crystal	symmetry	measured	method	result
PdTiF6	R-3	-	r2SCAN+rVV10	D_calc 4.34 g/cc; energy relative to competing phases -31 meV per atom; cohesive energy 4.68 eV per atom
SiO2	No. 214	SiO2 (amorphous, silica glass): density 2.21 g/cm³; SiO2 (phase not stated): cohesive energy 1864.9 kJ/mol (standard enthalpy of atomization)	DFT-r2SCAN	D_calc 1.27 g/cc; energy relative to competing phases 192 meV per atom; cohesive energy 6.28 eV per atom
Na2PdSe2	No. 36	-	r2SCAN+rVV10	D_calc 4.68 g/cc; energy relative to competing phases -31 meV per atom; cohesive energy 3.36 eV per atom
NiMoO4	No. 109	-	r2SCAN+U	D_calc 5.62 g/cc